Computed values

## α-cristobalite SiO2(101) surface with 4.9 single silanol groups per nm², O atom (in C4H13N2O3Si; bonded to 2 O) of the adsorbed product of the step O-SiH(NMe2)2* + O3 → O-SiH(NMe2)(NMeCH2-OOOH)* (earlier: SiH(NMe2)3 binds at O-H and loses NMe2 as HNMe2), surface coverage 0.61 nm⁻²
r2SCAN ΔSCF on r2SCAN+rVV10 geometries results
remark: not checked against measurements; the product may have lower forms
initial-state part of the O 1s shift (relative to O bonded to 2 O in gaseous O3): -4.53 eV

## hydroxylated (111)-oriented MgO slab with 13.1 bridged OH groups per nm², O atom (in C5H5MgO3; bonded to C and O; one of 2 alike) of the adsorbed product of the step O-Mg(C5H5)* + O3 → O-Mg(C5H5O3)* (earlier: MgCp2 binds at O-H and loses Cp as CpH), surface coverage 1.09 nm⁻²
r2SCAN ΔSCF on r2SCAN+rVV10 geometries results
remark: not checked against measurements; the product may have lower forms
initial-state part of the O 1s shift (relative to O bonded to O in gaseous O3): -3.77 eV

## hydroxylated α-Al2O3(0001), with 15.3 bridging OH per nm², O atom (in C3H8AlO2; bonded to H and Al) of the adsorbed product of the step O-AlMe(OiPr)* + H2O → O-Al(OH)(OiPr)* + CH4 (earlier: AlMe2(OiPr) monomer binds at O-H and loses Me as CH4), coverage 0.73 per nm²
r2SCAN ΔSCF on r2SCAN+rVV10 geometries results
remark: its lab check passed, but had no case like this; the product may have lower forms
initial-state part of the O 1s shift (relative to the substrate's own line): 0.07 eV
final-state (screening) part of the O 1s shift (relative to the substrate's own line): 1.00 eV

## hydroxylated hexagonal La2O3(0001) surface at a coverage of 10.0 OH nm⁻², O atom (in C2H3O2; bonded to C, and to La of the surface; accepting an H bond from O) of the adsorbed product of the step OH* + AcOH → OAc* + H2O, surface coverage 0.83 nm⁻²
r2SCAN ΔSCF on r2SCAN+rVV10 geometries results
remark: not checked against measurements; one of several forms of this termination; the surface is metastable, as it has a lower form; the product may have lower forms
initial-state part of the O 1s shift (relative to O bonded to C in gaseous AcOH): -0.69 eV

## zircon-type HfSiO4, defect pair of a Ti-for-Hf substitution and a Hf-site vacancy (TiHf–VHf), charge 0, atom: O with 1 O at 1.49 Å and 1 Si at 1.70 Å, 1.9 Å from the defect
r2SCAN ΔSCF results
remark: such values missed their lab check
initial-state part of the O 1s shift (relative to the perfect crystal): 1.94 eV